trigonal Cd6S2SeTe3 [P3m1]; GW (G0W0@HSE06); theoretical bandgap energy: 1.25 eV